Computed values

O at a vacancy of Au near Au on Al's site in AuAl2 [No. 225] was studied in RPBE (remark: not checked against measurements), where its formation energy relative to that of interstitial O next to a vacancy of Al equals -0.90 eV.